## one fluorine atom introduced into the amorphous Ru70Ta30 structure, averaged over supercells, no ZPE correction
r2SCAN results
remark: not checked against measurements; an unconverged hop may be higher; for H in metallic glasses such barriers are mostly above the measured ones; a learned potential made the glass
overall activation barrier per atom for permeation from F2 in the gas phase: 0.04 eV

## unmodified ruthenium (0001), ordered monolayer of the phosphonic acid C10H6F17O3P (R-PO(OH)2 → RPO3H* + ½ H2, R = 1H,1H,2H,2H-perfluorodecyl), surface density 2.65 molecules per nm², 1 in each cell
optB88-vdW on rev-vdW-DF2 geometries results
remark: not checked against measurements; noisy by about 0.05 eV
surface work function prior to functionalisation: 5.33 eV

## monoclinic HfO2(001) slab supported on non-crystalline SiO2, Si atom (bonded to 3 O at 1.60 to 1.63 Å and 1 Si at 2.37 Å; 1.3 Å from the defect's centre; 4.0 Å into the amorphous SiO2 from the interface) at an O vacancy (charge 0; 4.6 Å into the amorphous SiO2 from the interface) in a stack
r2SCAN ΔSCF on HSE06 geometries results
remark: atoms' shifts narrowly missed their lab check; one small model of the interface; the frozen core made Si's shifts 12% too large in test molecules
Si 2p binding energy shift relative to the average inside the defect-free amorphous SiO2: -1.25 eV

## Ni(111) (clean surface), Si atom (in SiH3; bonded to 3 H, and to 3 Ni of the surface) of the adsorbed product of the step SiH4 → SiH3* + H*, adsorption density 1.20 nm⁻²
r2SCAN ΔSCF on r2SCAN+rVV10 geometries results
remark: not checked against measurements; the product may have lower forms
Si 2p3/2 BE shift from Si with 4 bonded H neighbors in SiH4 vapor (WF of the adsorbate-free surface added): -2.40 eV
silicon 2p3/2 chemical shift (initial-state part, relative to silicon bonded to 4 H in SiH4 vapour, after adding the work function of the surface without adsorbates): 1.38 eV
final-state (FS) term of the Si 2p3/2 CLS (ref. Si bound to 4 H in SiH4 gas, adsorbate-free surface WF added): -3.78 eV

## Si–C bond cleavage by aqueous F⁻ in the low-k organosilicate cluster model Si(OH)3-CH3, 1 M etchant, no further explicit water, associative path
LC-ωPBE-D3(BJ)/SMD//B3LYP-D4 results
remark: this method missed its lab check; B3LYP-D4 and ωB97M-V disagree, so the saddle may be misplaced; with so few waters the barrier may be far off
ΔG‡ at 25 °C (maximum rise in G from the reactants or any prior minimum): 129.0 kJ mol⁻¹
per-bond log10 TST rate (rate in s⁻¹) for 1 M etchant at T = 25 °C: -9.8

## amorphous In-Zn oxide (In:Zn = 1:2), 12 O atoms (those within 4 Å of the defect) at an O vacancy (charge +2; the missing O was bonded to 2 In and 2 Zn; nearest metals In at 2.2 Å, Zn at 2.2 Å, In at 2.3 Å, Zn at 2.8 Å and Zn at 3.4 Å)
r2SCAN results
remark: not checked against measurements; a learned potential made the glass; without the cell's charged background, about 0.2 eV higher per unit of positive charge
mean O 1s binding energy shift in the initial-state approximation, relative to the same atoms without the defect: 0.10 eV

## Cl-decorated •Ge≡Ge_3 center in the near-interface region of a GeO2/Ge(001) stack, 1.4 angstroms inside the germanium from interface 2
r2SCAN results
remark: one site in one model; the site was built around H, so may be tight; a lower structure may be missing; not checked against measurements
passivation reaction energy referenced to molecular Cl2 (EF at Ge mid-gap, negative = exothermic): -0.84 eV
passivation energy with HCl, releasing 1/2 H2 (negative if exothermic, Fermi level at Ge midgap): 0.13 eV

## sinoite (disilicon dinitride oxide), Ar interstitial, lowest-energy structure on the migration pathway
r2SCAN results
remark: not checked against measurements
minimum principal component of the elastic dipole tensor for q = 0 (positive = expansive): 10.3 eV
intermediate eigenvalue of the elastic dipole tensor in charge state 0 (positive for lattice expansion): 12.6 eV
maximum eigenvalue of the elastic dipole tensor Pij for q = 0 (positive = expansive): 15.6 eV

## amorphous In-Ga-Zn-O (In:Ga:Zn = 1:4:1), In atom (bonded to 6 O; 3.58 Å from the defect) at interstitial H (charge -1; as H on metal; nearest metals Ga at 1.8 Å, In at 1.9 Å, Ga at 2.8 Å, Ga at 3.0 Å and Zn at 3.2 Å)
r2SCAN results
remark: not checked against measurements; a learned potential made the glass; usually not the lowest form at this charge; without the cell's charged background, about 0.2 eV higher per unit of positive charge; with the core hole its sign may differ
initial-state In 1s core-level binding energy shift relative to the In average in the defect-free film: -0.04 eV
defect-induced initial-state shift in the In 1s binding energy of the same atom: -0.01 eV

## Li and Y co-doped wurtzite ZnO (16.7% and 16.7% of cation sites, respectively), fully relaxed Zn32Li8Y8O48 supercell, one special quasi-random structure
HSE06 on r2SCAN+rVV10 geometries results
remark: this method missed its lab check
calculated bandgap (counting any defect levels): 3.14 eV

## gaseous Rh(OOH)(cod), cod: 1,5-cyclooctadiene
ωB97X-D3(BJ) results
dipole moment: 2.98 D

## zinc-blende gallium arsenide, Ga on the As site next to As on the Ga site, charge -1, spin 1/2, about C3v symmetry, nucleus: Ga with 1 Ga at 2.39 Å and 3 As at 2.47 to 2.50 Å, 4.63 Å from the atom with the most spin, mean of 3 alike
PBEsol on HSE06 geometries results
remark: this charge is never the stable one
Voronoi spin population of the atom: 0.004 electrons